Relaxed structures from a DFT study of K on In's site in InAl3As4 (P-43m)

They can include metastable forms and reference structures, such as a clean host or a free molecule. Learned potentials proposed many of the starting structures, and made any amorphous part.

A periodic cell (Al36As48In11K, charge -2), relaxed in r2SCAN:
96
Lattice="5.7807 11.5614 5.7807 5.7807 5.7807 -11.5614 -5.7807 11.5614 -5.7807" pbc="T T T"
As 1.705 19.059 -15.633
Al 2.901 17.374 -14.439
As 4.266 13.066 -13.074
As 1.496 15.835 -13.079
As 4.294 18.848 -13.044
Al 2.878 14.453 -11.569
In -0.003 17.352 -11.582
Al 2.889 20.242 -11.567
As 4.273 10.041 -10.06
As 1.51 13.063 -10.056
As 7.285 13.058 -10.054
As -1.5 15.837 -10.065
As 4.28 15.828 -10.069
As 1.509 18.848 -10.058
As 4.276 21.626 -10.061
As 7.286 24.654 -10.054
Al 2.89 11.545 -8.679
Al -0.008 14.431 -8.676
Al 5.785 14.452 -8.666
Al 2.894 17.328 -8.682
Al 5.789 20.237 -8.68
Al 2.883 23.118 -8.661
Al 5.726 26.005 -8.666
Al 5.817 8.696 -8.644
As 4.26 7.285 -7.312
As 1.496 10.055 -7.279
As -1.534 13.066 -7.299
As 4.263 13.065 -7.296
As 1.507 15.818 -7.306
As 7.293 15.828 -7.282
As 4.276 18.844 -7.306
As 1.497 21.611 -7.278
As 7.264 21.646 -7.292
As 4.253 24.617 -7.26
As 7.265 10.11 -7.235
Al 2.884 8.651 -5.786
In -0.023 11.57 -5.783
Al 2.89 14.446 -5.782
In 5.797 17.348 -5.785
In 0.036 17.358 -5.813
Al 2.909 20.23 -5.783
Al 8.659 20.237 -5.826
In 5.778 23.132 -5.795
In 5.748 11.577 -5.74
Al 8.66 14.437 -5.732
Al -2.866 14.476 -5.74
As 1.503 7.284 -4.268
As 4.252 10.039 -4.27
As -1.52 10.054 -4.285
As 7.251 13.049 -4.25
As 1.501 13.068 -4.271
As 4.283 15.831 -4.285
As -1.455 15.889 -4.295
As 1.528 18.828 -4.311
As 7.316 18.835 -4.272
As 4.322 21.608 -4.305
As 9.937 15.707 -4.168
Al 2.88 5.764 -2.889
Al -0.011 8.673 -2.901
Al 5.778 8.666 -2.89
Al 2.875 11.548 -2.884
Al -0.009 14.46 -2.888
Al 5.777 14.451 -2.871
Al -2.881 17.334 -2.88
Al 2.899 17.338 -2.897
Al 8.665 17.267 -2.884
Al 0.045 20.215 -2.904
Al 5.794 20.215 -2.907
Al 2.898 23.048 -2.898
As 1.616 21.482 -1.632
As 1.501 4.259 -1.505
As 4.262 7.286 -1.518
As 1.493 10.044 -1.499
As 4.254 13.064 -1.504
As 1.499 15.845 -1.506
As 7.258 15.827 -1.46
As 4.3 18.836 -1.526
As -1.516 18.867 -1.514
Al 2.893 20.223 -0.054
K 0.038 0.1 0.028
In -0.005 5.769 -0.004
Al 2.894 8.67 0.008
In 0.001 11.574 0.001
In 5.776 11.567 0.016
Al 8.653 14.433 0.015
Al 2.88 14.457 0.009
In -0.003 17.37 -0.002
In 5.769 17.352 -0.005
As 4.278 10.049 1.512
As 1.488 13.059 1.489
As 7.288 13.053 1.537
As 4.27 15.867 1.481
Al 2.883 11.586 2.885
Al 5.734 14.457 2.879
Al 2.875 17.34 2.875
As 4.106 13.226 4.105

A periodic cell (Al18As24In5K, charge -2), relaxed in r2SCAN with forces of up to 0.10 eV/Å left:
48
Lattice="-5.7807 -5.7807 5.7807 -5.7807 5.7807 5.7807 -5.7807 0 -11.5614" pbc="T T T"
As -7.314 1.463 -7.34
Al -8.728 2.864 -5.87
Al -8.644 -2.826 -5.779
In -5.744 0.051 -5.838
K -11.273 -5.42 -5.492
As -7.227 -1.419 -4.31
As -10.087 1.507 -4.287
As -9.596 -3.798 -3.795
Al -5.818 -2.868 -2.867
Al -8.704 0 -2.907
Al -2.909 0.017 -2.904
Al -11.667 2.859 -2.916
Al -5.818 2.899 -2.92
Al -11.587 -2.837 -2.847
As -4.279 -1.519 -1.51
As -13.116 1.463 -1.475
As -7.312 1.507 -1.524
As -10.094 4.23 -1.535
As -7.257 -4.297 -1.431
As -10.113 -1.422 -1.438
Al -8.687 -2.857 -0.01
In -5.784 0.006 -0.041
Al -8.703 2.883 -0.008
In -11.605 0.044 0.077
As -10.067 -4.248 1.481
As -13.132 -1.526 1.48
As -7.294 -1.462 1.474
As -10.079 1.533 1.546
As -4.282 1.479 1.464
As -7.319 4.241 1.508
Al -2.908 -0.092 2.828
Al -5.861 -2.915 2.883
Al -14.434 -0.007 2.945
Al -8.698 -0.008 2.899
Al -5.772 2.854 2.881
As -7.369 -4.263 4.189
As -4.318 4.202 4.236
As -10.117 -1.496 4.273
As -4.321 -1.521 4.263
As -7.312 1.488 4.275
Al -8.687 -2.926 5.698
In -5.8 -0.019 5.775
Al -8.689 2.864 5.819
In -11.562 -0.01 5.851
As -7.312 -1.527 7.249
As -10.067 1.475 7.332
As -7.33 4.209 7.267
Al -8.718 -0.098 8.697

A periodic cell (Al18As24In5K, charge +2), relaxed in HSE06:
48
Lattice="-5.7807 -5.7807 5.7807 -5.7807 5.7807 5.7807 -5.7807 0 -11.5614" pbc="T T T"
As -7.408 -1.622 -9.849
As -9.378 3.638 -7.544
As -7.567 1.866 -7.446
As -9.997 -1.492 -7.287
Al -8.778 -2.959 -5.693
In -5.774 -0.07 -5.611
Al -8.631 2.907 -5.348
As -10.244 -4.417 -4.388
As -12.925 -1.455 -4.412
As -7.388 -1.505 -4.233
As -10.13 1.469 -4.149
Al -11.475 -2.853 -3.011
Al -5.796 -2.892 -2.895
Al -14.233 -0.048 -2.938
Al -2.942 -0.008 -2.928
Al -8.708 0.005 -2.796
Al -11.56 2.88 -2.738
As -7.313 -4.22 -1.477
As -10.089 -1.519 -1.471
As -4.263 -1.538 -1.516
As -7.326 1.558 -1.483
As -10.067 4.366 -1.471
As -13.095 1.497 -1.412
In -5.849 -0.054 -0.118
Al -8.678 -2.854 0.02
In -11.554 -0.009 0.028
Al -8.671 2.947 0.062
As -4.279 1.414 1.305
As -10.106 -4.206 1.52
As -7.287 -1.472 1.512
As -10.066 1.528 1.502
As -7.206 4.304 1.558
As -13.016 -1.382 1.679
Al -5.697 -2.818 2.844
Al -5.687 2.726 2.761
Al -8.659 0.056 2.891
Al -2.964 0.071 2.858
Al -14.536 0.152 2.891
Al -11.557 -2.839 2.988
As -7.494 -3.998 4.05
As -10.053 -1.415 4.296
As -7.249 1.567 4.261
K -5.838 5.266 5.087
In -5.705 0.078 5.68
Al -8.691 -2.778 5.797
In -11.593 0.054 5.771
Al -8.691 2.851 5.805
As -10.027 1.424 7.348

A periodic cell (Al18As24In5K, charge +1, net moment 3 μB), relaxed in HSE06:
48
Lattice="-5.7807 -5.7807 5.7807 -5.7807 5.7807 5.7807 -5.7807 0 -11.5614" pbc="T T T"
As -10.047 -1.524 -7.289
As -7.305 1.437 -7.287
Al -8.605 -2.829 -5.779
In -5.755 -0.015 -5.793
Al -8.64 2.785 -5.711
As -7.263 -1.472 -4.242
As -10.1 1.49 -4.238
As -9.795 -4.01 -3.937
Al -14.382 -0.017 -2.953
Al -5.8 -2.906 -2.861
Al -2.99 -0.077 -2.92
Al -8.701 0 -2.873
Al -11.648 2.932 -2.942
Al -5.816 2.882 -2.873
Al -11.629 -2.847 -2.793
As -7.291 -4.273 -1.45
As -4.289 -1.561 -1.468
As -10.074 -1.483 -1.456
As -13.081 1.489 -1.495
As -7.32 1.506 -1.5
As -10.089 4.219 -1.5
K -16.908 0.368 -0.386
Al -8.693 -2.889 0.027
In -11.577 0.022 0.039
In -5.801 -0.012 -0.046
Al -8.702 2.866 0.018
As -10.093 -4.269 1.508
As -13.083 -1.511 1.51
As -7.31 -1.475 1.499
As -4.299 1.434 1.513
As -10.075 1.505 1.542
As -7.312 4.261 1.508
Al -5.776 -2.843 2.843
Al -2.841 -0.097 2.823
Al -5.878 2.781 2.847
Al -8.703 -0.006 2.918
Al -14.416 -0.07 2.993
As -7.602 -4.042 4.036
As -4.019 3.916 3.996
As -10.113 -1.492 4.289
As -7.341 1.486 4.316
In -5.749 0.012 5.741
Al -8.779 -2.857 5.839
In -11.577 0.005 5.824
Al -8.627 2.932 5.866
As -7.243 -1.524 7.233
As -7.167 4.379 7.159
As -10.057 1.488 7.313

A periodic cell (Al18As24In5K), relaxed in HSE06:
48
Lattice="-5.7807 -5.7807 5.7807 -5.7807 5.7807 5.7807 -5.7807 0 -11.5614" pbc="T T T"
As -7.333 1.483 -7.31
K -11.531 -5.047 -5.8
Al -8.577 -2.818 -5.799
In -5.772 0.038 -5.842
Al -8.735 2.912 -5.842
As -7.24 -1.436 -4.269
As -10.073 1.536 -4.278
As -9.687 -3.943 -3.878
Al -2.978 -0.08 -2.969
Al -5.782 -2.87 -2.875
Al -8.695 0.035 -2.909
Al -11.638 2.914 -2.939
Al -11.615 -2.82 -2.796
Al -14.494 -0.09 -2.84
As -7.278 -4.248 -1.467
As -4.275 -1.53 -1.475
As -10.071 -1.433 -1.465
As -13.083 1.483 -1.513
As -7.307 1.53 -1.527
As -10.084 4.24 -1.51
In -5.767 0.05 -0.05
Al -8.682 -2.851 0.004
In -11.589 0.052 0.047
Al -8.681 2.894 0.002
As -10.084 -4.248 1.473
As -13.088 -1.522 1.477
As -7.288 -1.431 1.466
As -10.058 1.533 1.53
As -4.28 1.477 1.522
As -7.279 4.248 1.508
Al -5.756 -2.824 2.799
Al -2.864 -0.096 2.837
Al -11.586 -2.869 2.877
Al -8.67 0.034 2.909
Al -5.738 2.905 2.933
Al -14.386 -0.079 2.975
As -7.673 -3.957 3.901
As -4.303 -1.506 4.303
As -10.115 -1.444 4.269
As -7.296 1.532 4.284
As -4.35 4.309 4.33
Al -8.784 -2.826 5.811
In -11.58 0.035 5.836
In -5.787 0.035 5.778
Al -8.623 2.918 5.85
As -7.214 4.335 7.209
As -7.276 -1.503 7.257
As -10.031 1.485 7.31

A periodic cell (Al18As24In5K, charge -1, net moment 1 μB), relaxed in HSE06:
48
Lattice="-5.7807 -5.7807 5.7807 -5.7807 5.7807 5.7807 -5.7807 0 -11.5614" pbc="T T T"
As -7.301 1.438 -7.304
Al -8.65 -2.796 -5.783
In -5.733 0.014 -5.804
Al -8.685 2.813 -5.81
As -7.261 -1.438 -4.275
As -10.119 1.524 -4.265
As -9.77 -3.882 -3.891
Al -5.806 -2.871 -2.874
Al -8.72 0.021 -2.896
Al -11.706 2.913 -2.929
Al -5.827 2.898 -2.901
Al -11.658 -2.81 -2.824
Al -2.878 0.063 -2.849
As -4.255 -1.53 -1.532
As -10.1 -1.447 -1.452
As -13.122 1.477 -1.474
As -7.32 1.505 -1.513
As -10.096 4.23 -1.535
As -7.271 -4.263 -1.439
In -5.782 -0.035 -0.065
Al -8.7 -2.861 0.024
K -16.651 0.044 0.039
Al -8.701 2.891 -0.006
In -11.603 0.033 0.057
As -1.485 -1.463 1.421
As -4.29 1.451 1.436
As -10.076 -4.259 1.509
As -13.141 -1.503 1.498
As -7.294 -1.472 1.485
As -10.081 1.527 1.531
As -7.344 4.278 1.507
Al -2.893 -0.079 2.814
Al -5.851 2.799 2.799
Al -5.891 -2.928 2.92
Al -8.702 -0.009 2.892
Al -14.439 0.011 2.978
As -4.058 3.942 3.936
As -4.311 -1.517 4.242
As -7.258 -4.339 4.33
As -10.106 -1.501 4.27
As -7.338 1.5 4.275
Al -8.676 -2.944 5.699
In -5.776 0.007 5.733
In -11.561 -0.02 5.828
Al -8.671 2.909 5.835
As -7.293 -1.504 7.205
As -10.098 1.512 7.306
Al -8.668 -0.022 8.6

A periodic cell (Al18As24In5K, charge -2), relaxed in HSE06:
48
Lattice="-5.7807 -5.7807 5.7807 -5.7807 5.7807 5.7807 -5.7807 0 -11.5614" pbc="T T T"
Al -8.628 -0.105 -8.692
As -7.276 1.474 -7.333
As -10.014 4.211 -7.264
As -10.032 -1.53 -7.246
In -5.778 -0.013 -5.859
In -11.542 -0.016 -5.779
Al -8.651 2.863 -5.819
Al -8.651 -2.922 -5.695
As -13.016 -1.524 -4.266
As -7.221 -1.489 -4.272
As -10.031 1.489 -4.274
As -9.971 -4.262 -4.19
As -13.025 4.2 -4.234
Al -11.478 -2.915 -2.881
Al -8.645 -0.006 -2.898
Al -2.916 -0.006 -2.943
Al -11.574 2.849 -2.877
Al -14.434 -0.095 -2.831
As -7.28 -4.246 -1.476
As -10.044 -1.467 -1.471
As -4.207 -1.539 -1.482
As -13.063 1.475 -1.462
As -7.265 1.536 -1.544
As -10.021 4.235 -1.511
In -5.725 0.05 -0.087
Al -8.654 -2.856 0.021
In -11.555 0.005 0.04
Al -8.638 2.886 0.014
As -10.092 -4.3 1.43
As -7.22 -1.411 1.431
As -13.061 -1.517 1.51
As -10.028 1.504 1.528
As -4.22 1.463 1.482
As -7.245 4.241 1.535
Al -5.758 -2.832 2.845
Al -11.524 -2.869 2.868
Al -14.431 0.018 2.907
Al -8.634 -0.003 2.908
Al -11.527 2.896 2.919
Al -5.674 2.861 2.914
As -7.759 -3.785 3.781
As -10.113 -1.424 4.308
As -7.256 1.51 4.286
K -6.079 -5.412 5.485
Al -8.7 -2.827 5.78
In -11.597 0.051 5.83
Al -8.619 2.856 5.877
As -10.038 1.458 7.343

A periodic cell (Al18As24In5K, charge -1, net moment 1 μB), relaxed in HSE06:
48
Lattice="-5.7807 -5.7807 5.7807 -5.7807 5.7807 5.7807 -5.7807 0 -11.5614" pbc="T T T"
As -7.304 1.434 -7.327
Al -8.723 2.853 -5.88
Al -8.603 -2.804 -5.839
In -5.732 0.024 -5.833
K -11.197 -5.546 -5.486
As -7.241 -1.447 -4.295
As -10.084 1.505 -4.298
As -9.654 -3.84 -3.85
Al -5.78 -2.876 -2.893
Al -8.693 0.021 -2.918
Al -2.883 0.027 -2.896
Al -11.667 2.856 -2.933
Al -5.804 2.889 -2.921
Al -11.649 -2.806 -2.826
As -7.25 -4.268 -1.459
As -10.077 -1.451 -1.477
As -4.256 -1.53 -1.533
As -13.103 1.437 -1.5
As -7.297 1.502 -1.531
As -10.091 4.227 -1.547
In -5.773 -0.026 -0.063
Al -8.677 -2.865 0.001
In -11.596 0.013 0.049
Al -8.689 2.877 -0.023
As -4.287 1.459 1.44
As -10.061 -4.262 1.477
As -13.119 -1.542 1.467
As -7.284 -1.478 1.473
As -10.07 1.511 1.509
As -7.327 4.242 1.495
Al -2.917 -0.09 2.817
Al -5.779 2.838 2.842
Al -5.861 -2.932 2.884
Al -8.683 -0.011 2.881
Al -14.383 -0.041 2.97
As -7.319 -4.292 4.234
As -4.274 4.158 4.167
As -10.096 -1.502 4.251
As -4.325 -1.52 4.258
As -7.311 1.493 4.255
Al -8.682 -2.939 5.691
In -11.565 -0.044 5.82
In -5.797 -0.003 5.755
Al -8.691 2.854 5.805
As -7.308 -1.514 7.22
As -10.091 1.47 7.296
As -7.352 4.195 7.276
Al -8.724 -0.088 8.654

A periodic cell (Al18As24In5K), relaxed in HSE06 with forces of up to 0.11 eV/Å left:
48
Lattice="-5.7807 -5.7807 5.7807 -5.7807 5.7807 5.7807 -5.7807 0 -11.5614" pbc="T T T"
As -7.32 1.435 -7.306
Al -8.653 -2.782 -5.797
In -5.737 0.019 -5.784
Al -8.685 2.796 -5.785
As -7.278 -1.443 -4.266
As -10.141 1.524 -4.258
As -9.781 -3.87 -3.872
Al -5.799 -2.865 -2.875
Al -8.716 0.038 -2.896
Al -11.727 2.93 -2.936
Al -5.832 2.898 -2.901
Al -11.687 -2.801 -2.807
Al -2.866 0.072 -2.828
As -10.078 -1.458 -1.463
As -4.255 -1.518 -1.524
As -13.13 1.474 -1.475
As -7.322 1.515 -1.506
As -10.123 4.234 -1.531
As -7.277 -4.25 -1.449
In -5.791 -0.03 -0.051
Al -8.698 -2.87 0.038
K -16.477 0.005 0.038
In -11.599 0.028 0.045
Al -8.713 2.897 -0.009
As -1.454 -1.419 1.392
As -4.268 1.468 1.441
As -10.075 -4.26 1.526
As -13.148 -1.493 1.492
As -7.297 -1.477 1.495
As -10.081 1.524 1.525
As -7.359 4.293 1.499
Al -2.894 -0.089 2.806
Al -5.906 2.783 2.775
Al -5.905 -2.94 2.932
Al -8.709 -0.012 2.89
Al -14.44 -0.005 3
As -4.049 3.905 3.888
As -4.325 -1.517 4.241
As -10.1 -1.511 4.264
As -7.355 1.5 4.284
As -7.198 -4.393 4.374
Al -8.657 -2.961 5.673
In -5.785 0.014 5.73
In -11.563 -0.032 5.811
Al -8.668 2.933 5.843
As -7.305 -1.516 7.204
As -10.12 1.524 7.288
Al -8.67 0.011 8.57

A periodic cell (Al18As24In5K), relaxed in HSE06:
48
Lattice="-5.7807 -5.7807 5.7807 -5.7807 5.7807 5.7807 -5.7807 0 -11.5614" pbc="T T T"
As -7.302 1.427 -7.301
Al -8.637 -2.769 -5.802
In -5.729 0.023 -5.78
Al -8.668 2.778 -5.772
As -7.265 -1.434 -4.263
As -10.134 1.512 -4.258
As -9.769 -3.872 -3.877
Al -5.797 -2.869 -2.872
Al -8.717 0.03 -2.887
Al -11.713 2.919 -2.929
Al -5.831 2.897 -2.895
Al -11.684 -2.79 -2.803
Al -2.877 0.062 -2.841
As -10.095 -1.453 -1.457
As -4.269 -1.511 -1.521
As -13.129 1.475 -1.474
As -7.321 1.511 -1.502
As -10.119 4.24 -1.525
As -7.267 -4.256 -1.438
In -5.798 -0.03 -0.051
Al -8.695 -2.862 0.03
K -16.575 0.004 0.025
In -11.6 0.034 0.049
Al -8.715 2.893 -0.007
As -1.47 -1.448 1.409
As -4.289 1.465 1.447
As -10.074 -4.249 1.519
As -13.139 -1.493 1.491
As -7.299 -1.473 1.499
As -10.088 1.524 1.524
As -7.353 4.295 1.487
Al -2.895 -0.083 2.807
Al -5.916 2.776 2.77
Al -5.891 -2.928 2.923
Al -8.714 -0.01 2.891
Al -14.426 -0.011 3.007
As -4.031 3.888 3.881
As -4.314 -1.512 4.241
As -7.228 -4.361 4.343
As -10.1 -1.513 4.265
As -7.353 1.493 4.288
Al -8.669 -2.956 5.689
In -5.774 0.012 5.727
In -11.551 -0.028 5.812
Al -8.678 2.929 5.831
As -7.295 -1.506 7.197
As -10.109 1.523 7.291
Al -8.654 0.016 8.559

A periodic cell (Al18As24In5K, charge +1, net moment 1 μB), relaxed in HSE06 with forces of up to 0.10 eV/Å left:
48
Lattice="-5.7807 -5.7807 5.7807 -5.7807 5.7807 5.7807 -5.7807 0 -11.5614" pbc="T T T"
As -7.557 1.767 -7.475
As -9.357 3.575 -7.536
As -9.993 -1.501 -7.287
Al -8.772 -2.949 -5.677
In -5.833 0.01 -5.671
Al -8.642 2.862 -5.341
As -10.209 -4.397 -4.36
As -12.919 -1.486 -4.407
As -12.928 4.385 -4.367
As -7.374 -1.484 -4.242
As -10.157 1.466 -4.114
Al -11.476 -2.878 -2.986
Al -5.808 -2.879 -2.878
Al -14.215 -0.074 -2.933
Al -2.976 -0.05 -2.901
Al -8.724 -0.008 -2.793
Al -11.695 2.956 -2.848
As -7.32 -4.232 -1.465
As -4.262 -1.584 -1.47
As -7.358 1.563 -1.474
As -10.13 4.348 -1.49
As -10.103 -1.521 -1.446
As -13.104 1.507 -1.423
In -5.844 -0.042 -0.115
Al -8.687 -2.864 0.038
In -11.575 0.011 0.034
Al -8.715 2.958 0.065
As -4.278 1.384 1.364
As -10.11 -4.22 1.538
As -7.289 -1.474 1.516
As -10.075 1.526 1.531
As -7.223 4.27 1.586
As -13.033 -1.401 1.682
Al -2.882 -0.093 2.761
Al -5.713 2.681 2.817
Al -5.716 -2.828 2.863
Al -8.665 0.043 2.912
Al -14.553 0.129 2.914
Al -11.569 -2.849 2.996
As -7.573 -3.983 4.034
As -10.073 -1.425 4.317
As -7.303 1.56 4.306
In -5.696 0.071 5.679
Al -8.727 -2.803 5.831
In -11.605 0.052 5.811
Al -8.62 2.919 5.941
As -10.028 1.408 7.377
K -11.341 -0.224 10.65

A periodic cell (Al18As24In5K, charge +2), relaxed in DD-RSH-CAM:
48
Lattice="-5.7807 -5.7807 5.7807 -5.7807 5.7807 5.7807 -5.7807 0 -11.5614" pbc="T T T"
As -7.399 -1.616 -9.852
As -9.372 3.636 -7.538
As -7.56 1.862 -7.444
As -9.993 -1.494 -7.289
Al -8.783 -2.961 -5.692
In -5.802 -0.045 -5.628
Al -8.633 2.91 -5.338
As -10.255 -4.431 -4.401
As -12.924 -1.459 -4.406
As -7.391 -1.507 -4.233
As -10.129 1.47 -4.142
Al -11.471 -2.861 -3.015
Al -5.795 -2.89 -2.899
Al -14.231 -0.047 -2.935
Al -2.942 -0.006 -2.926
Al -8.707 0.003 -2.794
Al -11.557 2.886 -2.736
As -7.319 -4.215 -1.484
As -10.086 -1.526 -1.474
As -4.261 -1.54 -1.518
As -7.33 1.562 -1.483
As -10.069 4.372 -1.466
As -13.097 1.503 -1.414
In -5.851 -0.055 -0.117
Al -8.68 -2.857 0.024
In -11.555 -0.011 0.024
Al -8.672 2.952 0.065
As -4.274 1.415 1.307
As -10.108 -4.208 1.523
As -7.288 -1.477 1.518
As -10.064 1.529 1.501
As -7.204 4.305 1.562
As -13.016 -1.382 1.686
Al -5.695 -2.821 2.847
Al -5.683 2.725 2.761
Al -8.659 0.057 2.891
Al -2.959 0.071 2.857
Al -14.543 0.151 2.888
Al -11.553 -2.84 2.991
As -7.491 -3.999 4.055
As -10.047 -1.417 4.297
As -7.249 1.571 4.259
K -5.849 5.249 5.065
In -5.704 0.078 5.68
Al -8.687 -2.779 5.8
In -11.594 0.058 5.766
Al -8.688 2.854 5.807
As -10.024 1.424 7.35

A periodic cell (Al18As24In5K, charge +1, net moment 3 μB), relaxed in DD-RSH-CAM:
48
Lattice="-5.7807 -5.7807 5.7807 -5.7807 5.7807 5.7807 -5.7807 0 -11.5614" pbc="T T T"
As -10.043 -1.524 -7.293
As -7.31 1.44 -7.286
Al -8.609 -2.833 -5.78
In -5.755 -0.012 -5.792
Al -8.645 2.788 -5.709
As -7.265 -1.473 -4.244
As -10.1 1.489 -4.236
As -9.799 -4.015 -3.94
Al -5.801 -2.906 -2.861
Al -2.986 -0.08 -2.916
Al -14.386 -0.018 -2.949
Al -8.701 -0.001 -2.873
Al -11.646 2.934 -2.944
Al -5.815 2.882 -2.873
Al -11.631 -2.85 -2.797
As -7.296 -4.274 -1.455
As -4.289 -1.563 -1.468
As -10.075 -1.487 -1.46
As -13.08 1.491 -1.498
As -7.322 1.507 -1.501
As -10.09 4.217 -1.5
K -16.905 0.371 -0.386
Al -8.693 -2.889 0.027
In -11.575 0.023 0.036
In -5.8 -0.01 -0.045
Al -8.702 2.866 0.018
As -10.088 -4.269 1.513
As -13.081 -1.511 1.509
As -7.309 -1.476 1.501
As -4.299 1.439 1.518
As -10.074 1.506 1.544
As -7.312 4.262 1.505
Al -5.776 -2.847 2.847
Al -2.838 -0.095 2.82
Al -8.703 -0.008 2.919
Al -5.882 2.785 2.851
Al -14.42 -0.074 2.989
As -7.597 -4.05 4.042
As -4.026 3.919 4.001
As -10.111 -1.494 4.29
As -7.344 1.485 4.317
In -5.748 0.012 5.739
Al -8.775 -2.861 5.84
In -11.577 0.008 5.823
Al -8.625 2.934 5.865
As -7.245 -1.521 7.233
As -7.16 4.386 7.152
As -10.055 1.49 7.313

A periodic cell (Al18As24In5K), relaxed in DD-RSH-CAM:
48
Lattice="-5.7807 -5.7807 5.7807 -5.7807 5.7807 5.7807 -5.7807 0 -11.5614" pbc="T T T"
As -7.337 1.484 -7.309
K -11.532 -5.037 -5.798
Al -8.581 -2.822 -5.801
In -5.771 0.04 -5.84
Al -8.738 2.915 -5.842
As -7.243 -1.438 -4.27
As -10.072 1.537 -4.277
As -9.687 -3.944 -3.878
Al -2.974 -0.085 -2.964
Al -5.784 -2.871 -2.874
Al -8.695 0.034 -2.91
Al -11.638 2.916 -2.942
Al -11.617 -2.824 -2.8
Al -14.497 -0.089 -2.836
As -7.285 -4.249 -1.472
As -4.275 -1.533 -1.474
As -10.072 -1.437 -1.469
As -13.082 1.484 -1.516
As -7.308 1.53 -1.529
As -10.086 4.237 -1.508
Al -8.681 -2.85 0.003
In -11.588 0.053 0.046
In -5.768 0.051 -0.049
Al -8.681 2.893 0.002
As -10.078 -4.248 1.479
As -13.087 -1.524 1.475
As -7.287 -1.435 1.47
As -10.057 1.533 1.532
As -4.28 1.479 1.526
As -7.277 4.246 1.507
Al -5.753 -2.828 2.803
Al -2.86 -0.096 2.834
Al -11.584 -2.87 2.877
Al -8.67 0.032 2.91
Al -5.739 2.908 2.936
Al -14.392 -0.084 2.971
As -7.671 -3.959 3.902
As -4.3 -1.504 4.3
As -10.112 -1.447 4.27
As -7.297 1.533 4.284
As -4.36 4.318 4.339
Al -8.78 -2.829 5.812
In -11.581 0.037 5.833
In -5.787 0.035 5.778
Al -8.62 2.92 5.85
As -7.205 4.343 7.2
As -7.279 -1.501 7.259
As -10.028 1.486 7.308

A periodic cell (Al18As24In5K, charge -1, net moment 1 μB), relaxed in DD-RSH-CAM:
48
Lattice="-5.7807 -5.7807 5.7807 -5.7807 5.7807 5.7807 -5.7807 0 -11.5614" pbc="T T T"
As -7.306 1.44 -7.303
Al -8.653 -2.798 -5.786
In -5.734 0.015 -5.803
Al -8.687 2.815 -5.806
As -7.264 -1.44 -4.276
As -10.121 1.524 -4.262
As -9.77 -3.881 -3.891
Al -5.807 -2.871 -2.874
Al -8.72 0.02 -2.896
Al -11.708 2.916 -2.932
Al -5.827 2.898 -2.901
Al -11.662 -2.813 -2.827
Al -2.876 0.063 -2.846
As -10.101 -1.451 -1.456
As -4.254 -1.531 -1.533
As -13.12 1.478 -1.475
As -7.32 1.505 -1.514
As -10.098 4.227 -1.536
As -7.275 -4.264 -1.442
In -5.78 -0.034 -0.064
Al -8.699 -2.861 0.023
K -16.643 0.045 0.04
Al -8.702 2.89 -0.006
In -11.601 0.033 0.056
As -1.476 -1.453 1.41
As -4.289 1.455 1.439
As -10.074 -4.259 1.511
As -13.14 -1.503 1.498
As -7.293 -1.472 1.487
As -10.08 1.528 1.533
As -7.346 4.28 1.507
Al -2.89 -0.078 2.81
Al -5.857 2.8 2.8
Al -5.891 -2.93 2.923
Al -8.703 -0.011 2.892
Al -14.443 0.008 2.976
As -4.062 3.943 3.938
As -4.309 -1.516 4.238
As -7.248 -4.349 4.34
As -10.103 -1.504 4.27
As -7.34 1.499 4.277
Al -8.673 -2.946 5.699
In -5.775 0.006 5.733
In -11.561 -0.019 5.827
Al -8.669 2.912 5.836
As -7.297 -1.502 7.206
As -10.098 1.515 7.306
Al -8.671 -0.018 8.602

A periodic cell (Al18As24In5K, charge -2), relaxed in DD-RSH-CAM:
48
Lattice="-5.7807 -5.7807 5.7807 -5.7807 5.7807 5.7807 -5.7807 0 -11.5614" pbc="T T T"
Al -8.623 -0.104 -8.695
As -7.278 1.476 -7.332
As -10.026 4.222 -7.253
As -10.027 -1.528 -7.247
In -5.776 -0.011 -5.858
In -11.542 -0.016 -5.779
Al -8.654 2.867 -5.819
Al -8.652 -2.924 -5.696
As -13.018 -1.522 -4.262
As -7.222 -1.49 -4.273
As -10.031 1.49 -4.274
As -9.979 -4.27 -4.198
As -13.015 4.208 -4.244
Al -11.48 -2.917 -2.883
Al -8.646 -0.008 -2.898
Al -2.913 -0.012 -2.94
Al -11.573 2.852 -2.88
Al -14.437 -0.095 -2.826
As -7.283 -4.248 -1.478
As -10.044 -1.469 -1.473
As -4.207 -1.543 -1.481
As -13.062 1.477 -1.463
As -7.266 1.536 -1.546
As -10.02 4.234 -1.511
In -5.726 0.049 -0.086
Al -8.654 -2.855 0.021
In -11.555 0.006 0.04
Al -8.638 2.884 0.014
As -10.086 -4.301 1.435
As -7.219 -1.415 1.435
As -13.062 -1.518 1.51
As -10.027 1.504 1.529
As -4.221 1.462 1.485
As -7.244 4.238 1.535
Al -5.751 -2.834 2.848
Al -11.523 -2.87 2.868
Al -14.434 0.016 2.904
Al -8.633 -0.004 2.909
Al -11.529 2.895 2.919
Al -5.674 2.863 2.918
As -7.764 -3.78 3.775
As -10.108 -1.428 4.308
As -7.256 1.511 4.286
K -6.089 -5.4 5.479
Al -8.698 -2.83 5.785
In -11.596 0.05 5.829
Al -8.615 2.857 5.877
As -10.034 1.457 7.342
